With DFT (LDA), we obtain for Y₃In₅N₈ (Cmm2, No. 35) (+2.4% biaxial strain in the (001) plane, other dimensions held) a mean nearest-neighbour distance of 2.335 Å, a minimum distance from N to its nearest neighbors of 2.275 Å and a first-shell N bond distance (max.) of 2.478 Å.
Calculations on GaSb₃SeTe₅ (Pm, No. 6) with PBE+D3(BJ) (remark: doubtful: the cells may differ in a second way, such as a distortion that only some of them made, so their differences needn't come from the stated change) yield a mean nearest-neighbour distance of 2.875 Å and an average Ga-site bond length (6 nearest neighbors) of 2.942 Å.
Calculations on CeNiSi2 (Cmcm) (-3% biaxial strain in the (001) plane, other dimensions held) with DFT-PBE yield a mean nearest-neighbour distance of 2.448 Å, a minimum distance from Si to its nearest neighbors of 2.240 Å and a first-shell Si bond distance (max.) of 2.373 Å.
With DFT-PBEsol, we obtain for a 2D sheet of CuInP₂Se₆ (-1% uniaxial strain along a shortest lattice vector) a mean nearest-neighbour distance of 2.299 Å, a geometric thickness (center to center of the outermost atoms) of 3.398 Å, a minimum distance from Se to its nearest neighbors of 2.202 Å, a first-shell Se bond distance (max.) of 2.208 Å and an in-plane lateral strain of 0.431 %.
With DFT-PBEsol, we obtain for a 2D sheet of InBiSTe₂ a mean nearest-neighbour distance of 2.854 Å, a geometric thickness (center to center of the outermost atoms) of 6.888 Å, a lattice parameter a of 4.175 Å and an average Bi-site bond length (3 nearest neighbors) of 2.746 Å.
Calculations on PbSiC₂ (P4̄m2, No. 115) (on the lattice of SnSiC2) with DFT-PBE yield a mean nearest-neighbour distance of 1.980 Å and an average Pb-site bond length (4 nearest neighbors) of 2.210 Å.
Calculations on Y4Sc3InN8 (P2/m) (+2% uniaxial strain along [001], other dimensions held) with DFT-PBEsol yield a mean nearest-neighbour distance of 2.323 Å, a minimum distance from N to its nearest neighbors of 2.275 Å and a first-shell N bond distance (max.) of 2.427 Å.
With rev-vdW-DF2, we obtain for Ge₂Sc₂Se₅ (P3̄m1, No. 164) (on the lattice of Ge2Ga2Se5) a mean nearest-neighbour distance of 2.687 Å and an average Sc-site bond length (6 nearest neighbors) of 2.709 Å.
Calculations on ZnO (P42/mnm) (+3% biaxial strain in the (001) plane, other dimensions held) with DFT-PBEsol yield a mean nearest-neighbour distance of 1.980 Å, a minimum distance from Zn to its nearest neighbors of 1.980 Å and a first-shell Zn bond distance (max.) of 2.046 Å.
With DFT-PBE, we obtain for alpha-cristobalite-like CO₂ (+1.5% uniaxial strain along [001], other dimensions held) a mean nearest-neighbour distance of 1.383 Å, a minimum distance from C to its nearest neighbors of 1.383 Å and a first-shell C bond distance (max.) of 1.432 Å.
With rev-vdW-DF2, we obtain for MnSnCl₆ (R3, No. 146) (+3% biaxial strain in the (0001) plane, other dimensions held) a mean nearest-neighbour distance of 2.493 Å, a minimum distance from Cl to its nearest neighbors of 2.486 Å and a first-shell Cl bond distance (max.) of 2.549 Å.
With DFT (r2SCAN), we obtain for Pb₃As₂O₈ (C2, No. 5) (on the lattice of Pb3V2O8) a mean nearest-neighbour distance of 1.867 Å and an average As-site bond length (4 nearest neighbors) of 1.706 Å.